Calculated properties

## Cl3 Mo1 (Pm-3m)
r²SCAN results
index of refraction at 193 nm: 1.471

## Bi2 Lu3 P1 (P-3m1)
GGA-PBEsol results
heat of formation: -0.99 eV/atom

## Fe2 Ni5 W1 (I4/mmm)
SCAN+rVV10 results
remark: doubtful: it includes the strain energy of another functional's geometry
heat of formation: 0.04 eV/atom

## Mg4 O16 Te3 W1 (C2), -1% (001) biaxial strain
GGA-PBEsol results
ΔE vs. the undeformed cell: 2.073 meV atom⁻¹
mean biaxial stress (tension positive): -2.700 GPa

## Ti5Rh4Pt (P4/mmm)
PET-OMat-S (machine-learned potential) results
bulk modulus B: 184 GPa

## rorisite (CaFCl) (P4/nmm)
PET-OMAD-S (machine-learned potential) results
remark: without LO-TO splitting
maximum zone-center phonon frequency (no LO-TO splitting): 335 cm-1

## Ag2 In3 Zn3 (R32), lattice parameters set to Ag2Zn3Al3 values
PET-OMat-S (machine-learned potential) results
stiffness matrix element C44: 55.88 GPa
isotropic Poisson ratio (VRH): 0.360
polycrystalline longitudinal sound velocity: 4.619 km s⁻¹
transverse elastic wave velocity in the polycrystal: 2.162 km s⁻¹
θD^el: 285.2 K

## Fe2 Mn1 Ni5 Pt2 (P4/mmm), +1% [100] uniaxial strain, lateral dimensions fixed
GGA-PBEsol results
density of states N(E) averaged over approximately EF ± 0.2 eV: 1.278 states/eV per atom
spin polarization ratio near the Fermi energy: -27.83 %
largest atomic spin magnetic moment: 3.224 μB
ΔE vs. the undeformed cell: 1.179 meV atom⁻¹
uniaxial stress (tension positive): 3.394 GPa

## Pd1 Ta5 (C2/m)
HSE results
density of states N(E) averaged over approximately EF ± 0.2 eV: 0.557 states/eV per atom

## B2 O6 Rb1 V1 (Pmn21)
PBE+U results
lattice constant a: 7.361 Å
unit cell dimension b: 4.327 Å
unit-cell parameter c: 9.066 Å

## CrRh4CoAl2 (P4/mmm)
r²SCAN results
total magnetic moment per atom: 0.63 μB/atom

## Ge4 Sn1 Te5 (Cm), [100] axis strained uniaxially by -1%
DFT-LDA results
remark: doubtful: the gap is so narrow that the bands may be inverted
harmonic mean of the directional hole effective masses: 0.072 m_e